triclinic TlHSe (P-1) by PET-MAD-S 1.6+D3(BJ) (machine-learned potential) => volume 26 Å³ per atom
rhombohedral zirconium sulfocarbide (R3m) by RPA@r2SCAN => formation energy -1.6 eV per atom